Computed values

At the HSE06+BSE level, YGeTaO6 (space group P312) shows a lowest direct exciton binding energy of 0.602 eV, a lowest bright exciton energy of 4.673 eV, a power reflection coefficient at 589 nm of 13.46 % and a 589 nm refractive index of 2.159.
According to evGW0@PBEsol, CO2 (space group P42/mnm, no. 136) has a calculated E_gap of 11.0 eV.
At the HSE12s level, BaZnPbGa2 (space group Imm2, no. 44) shows a calculated E_gap of 0.0 eV.
Experimentally, Ta2O5 (phase not stated) has a band gap of 3.9 eV. According to rev-vdW-DF2, Ta2O5 (space group C2/m, no. 12) has a calculated E_gap of 2.3 eV.